Computed values

crystal & case & method & remark & q$_{Bader}$(reacting Zr) at the TS [e] & q$_{Bader}$(reacting N) at the TS [e] & q$_{Bader}$(reacting F) at the TS [e] & q$_{Bader}$(reacting O) at the TS [e] \\
\hline
NH$_2$/NH-terminated β-Si$_3$N$_4$(0001) (6.0 NH$_2$/nm², 6.0 NH/nm²) & etch step (*N)2(*NH)Zr(NH2) + HF(g) + H2O(g) → (*N)2(*NH)ZrF + H2O(g) + NH3(g) (HF replacing NH2, with H2O as the proton's relay; Zr in place of the reacting Si atom; the site also has a dative bond to *NH), in-plane cell area of 1.50 nm² & r²SCAN+rVV10 & the saddle covers only a later part of the step; the saddle may be that of another motion; charges from the smooth valence density & 2.48 & -1.27 & -0.79 & -1.31 \\